Simulation summary

According to DFT (r2SCAN), Pd15P2 in R-3 (r2SCAN structure) has a ballistic conductance per area (across the (0001) plane) of 0.333 ×10¹⁵ S/m², a ballistic conductance per area (across the (10-10) plane) of 0.344 ×10¹⁵ S/m², a ballistic conductance per area (across the (11-20) plane) of 0.343 ×10¹⁵ S/m² and a ballistic conductance per area (across the (10-11) plane) of 0.341 ×10¹⁵ S/m². According to DFT-PBEsol, YRh3B2 in P6/mmm, hexagonal (r²SCAN geometry) has a ballistic conductance per area (across the (0001) plane) of 0.974 ×10¹⁵ S/m², a ballistic conductance per area (across the (10-10) plane) of 0.333 ×10¹⁵ S/m², a ballistic conductance per area (across the (11-20) plane) of 0.336 ×10¹⁵ S/m² and a ballistic conductance per area (across the (10-11) plane) of 0.833 ×10¹⁵ S/m². According to LAK, Ca3Pd2 in R-3 (r2SCAN structure) has a ballistic conductance per area (across the (0001) plane) of 0.273 ×10¹⁵ S/m², a ballistic conductance per area (across the (10-10) plane) of 0.226 ×10¹⁵ S/m², a ballistic conductance per area (across the (11-20) plane) of 0.226 ×10¹⁵ S/m² and a ballistic conductance per area (across the (10-11) plane) of 0.234 ×10¹⁵ S/m². According to LAK, Ga in Cmce (r2SCAN structure, axes a < c < b) has a ballistic conductance per area (across the (001) plane) of 0.311 ×10¹⁵ S/m², a ballistic conductance per area (across the (100) plane) of 0.504 ×10¹⁵ S/m², a ballistic conductance per area (across the (010) plane) of 0.156 ×10¹⁵ S/m², a ballistic conductance per area (across the (110) plane) of 0.451 ×10¹⁵ S/m², a ballistic conductance per area (across the (101) plane) of 0.426 ×10¹⁵ S/m² and a ballistic conductance per area (across the (011) plane) of 0.276 ×10¹⁵ S/m². At the hybrid DFT (HSE06) level, ScNiSn in Pnma, orthorhombic (at the r2SCAN equilibrium geometry, lattice constants ordered b < a < c) shows a ballistic conductance per area (across the (111) plane) of 0.452 ×10¹⁵ S/m². According to DFT-PBEsol, CuAu-type NaBi (r²SCAN geometry) (remark: without dispersion, so weakly bound layers or chains may lie too far apart; the lattice has imaginary phonons at 295 K in one or more functionals) has a ballistic conductance per area (across the (001) plane) of 0.255 ×10¹⁵ S/m², a ballistic conductance per area (across the (100) plane) of 0.649 ×10¹⁵ S/m², a ballistic conductance per area (across the (110) plane) of 0.734 ×10¹⁵ S/m², a ballistic conductance per area (across the (101) plane) of 0.557 ×10¹⁵ S/m² and a ballistic conductance per area (across the (111) plane) of 0.686 ×10¹⁵ S/m². At the DFT (r2SCAN) level, Zr3Al3C5 in P6_3/mmc, hexagonal (r²SCAN geometry) shows a ballistic conductance per area (across the (0001) plane) of 0.0355 ×10¹⁵ S/m², a ballistic conductance per area (across the (10-10) plane) of 0.284 ×10¹⁵ S/m², a ballistic conductance per area (across the (11-20) plane) of 0.286 ×10¹⁵ S/m² and a ballistic conductance per area (across the (10-11) plane) of 0.283 ×10¹⁵ S/m². At the hybrid DFT (HSE06) level, Pd2B in Pnnm, orthorhombic (relaxed using the r2SCAN functional, c the shortest axis and b the longest) shows a ballistic conductance per area (across the (001) plane) of 0.411 ×10¹⁵ S/m², a ballistic conductance per area (across the (100) plane) of 0.568 ×10¹⁵ S/m², a ballistic conductance per area (across the (010) plane) of 0.847 ×10¹⁵ S/m², a ballistic conductance per area (across the (110) plane) of 0.684 ×10¹⁵ S/m², a ballistic conductance per area (across the (101) plane) of 0.500 ×10¹⁵ S/m² and a ballistic conductance per area (across the (011) plane) of 0.529 ×10¹⁵ S/m². According to DFT-PBEsol, B20 PtAl in P2_13, cubic (remark: not checked against measurements) has a ballistic conductance per area (across the (001) plane) of 0.205 ×10¹⁵ S/m², a ballistic conductance per area (across the (110) plane) of 0.200 ×10¹⁵ S/m², a ballistic conductance per area (across the (111) plane) of 0.205 ×10¹⁵ S/m² and a ballistic conductance per area (mean over all planes) of 0.203 ×10¹⁵ S/m². At the DFT (r2SCAN) level, Pt3Sb2 in Ibam, orthorhombic (relaxed using the r2SCAN functional, c the shortest axis and b the longest) shows a ballistic conductance per area (across the (111) plane) of 0.321 ×10¹⁵ S/m². According to DFT (r2SCAN), HfCuGe2 in P4/nmm, tetragonal (r²SCAN geometry) has a ballistic conductance per area (across the (001) plane) of 0.412 ×10¹⁵ S/m², a ballistic conductance per area (across the (100) plane) of 0.616 ×10¹⁵ S/m², a ballistic conductance per area (across the (110) plane) of 0.563 ×10¹⁵ S/m², a ballistic conductance per area (across the (101) plane) of 0.597 ×10¹⁵ S/m² and a ballistic conductance per area (across the (111) plane) of 0.561 ×10¹⁵ S/m². According to hybrid DFT (HSE06), antiperovskite Sc3PbB (r²SCAN geometry) has a ballistic conductance per area (across the (001) plane) of 0.0790 ×10¹⁵ S/m², a ballistic conductance per area (across the (110) plane) of 0.0772 ×10¹⁵ S/m² and a ballistic conductance per area (across the (111) plane) of 0.0796 ×10¹⁵ S/m².